{"formula": "zinc blende GaN with Be on 12.5% of the cation sites and Si on 12.5% of the cation sites", "case": "stress-free, one quasi-random Ga36Be6Si6N48 cell", "xc": "r2SCAN+rVV10", "mean Bader charge on Ga atoms [e]": 1.65, "mean Bader charge on Si atoms [e]": 3.14, "mean Bader charge on Be atoms [e]": 1.73, "mean Bader charge on N atoms [e]": -1.85}
{"formula": "(Zn, Mo) co-doped layered hexagonal GaN with 37.5% Zn and 12.5% Mo on the cation sites, layers held flat", "case": "cell and ions relaxed to zero stress, single Ga24Zn18Mo6N48 SQS cell", "xc": "r2SCAN+rVV10", "remark": "an electronic state is unsure", "mean Bader charge on Ga atoms [e]": 1.68, "mean Bader charge on Zn atoms [e]": 1.14, "mean Bader charge on Mo atoms [e]": 2.19, "mean Bader charge on N atoms [e]": -1.54}
{"formula": "layered hexagonal phase of GaN with a gadolinium cation fraction of 33.3%, constrained to stay flat", "case": "in-plane lattice fixed to that of wurtzite (0001) at 0% biaxial strain, one Ga32Gd16N48 special quasirandom structure", "xc": "r2SCAN+rVV10", "mean Bader charge on Ga atoms [e]": 1.61, "mean Bader charge on Gd atoms [e]": 1.88, "mean Bader charge on N atoms [e]": -1.70}
{"formula": "(Li, Hf) co-doped layered hexagonal GaN with 12.5% Li and 25% Hf on the cation sites, layers held flat", "case": "cell and ions relaxed to zero stress, single Ga30Hf12Li6N48 SQS cell", "xc": "r2SCAN+rVV10", "mean Bader charge on Ga atoms [e]": 1.68, "mean Bader charge on Li atoms [e]": 0.88, "mean Bader charge on Hf atoms [e]": 2.36, "mean Bader charge on N atoms [e]": -1.75}
{"formula": "zinc blende GaN with Li on 8.33% of the cation sites and Ta on 8.33% of the cation sites", "case": "stress-free, one quasi-random Ga40Li4Ta4N48 cell", "xc": "r2SCAN+rVV10", "mean Bader charge on Ga atoms [e]": 1.64, "mean Bader charge on Ta atoms [e]": 2.48, "mean Bader charge on Li atoms [e]": 0.87, "mean Bader charge on N atoms [e]": -1.65}
{"formula": "Ga:Hf0.75Zr0.25O2 in the antipolar Pbca phase, 12.5 cation% Ga, with compensating V_O on 3.12% of O sites", "case": "cell and ions relaxed to zero stress, single Hf21Zr7Ga4O62 SQS cell", "xc": "r2SCAN+rVV10", "mean Bader charge on Ga atoms [e]": 2.01, "mean Bader charge on Hf atoms [e]": 2.72, "mean Bader charge on Zr atoms [e]": 2.69, "mean Bader charge on O atoms [e]": -1.35}